First-principles data

Within RPBE//r2SCAN+rVV10, the etch step (*O)SiF3 + HF(g) → *OH + SiF4(g) (HF breaking the last Si-O back bond; once the site has reacted with 2 HF) on low-cristobalite SiO2(101) surface with 4.9 F per 100 Å² (1.63 nm² cell) (remark: r2SCAN+rVV10 missed its lab check on barriers) is found to have an activation barrier (from the adsorbed state) of 1.31 eV, a transition-state energy (relative to the separated reactants) of 1.39 eV, a reverse barrier (from the adsorbed products) of 1.69 eV and an overall barrier (largest rise from any state to a later one, desorption included) of 1.39 eV.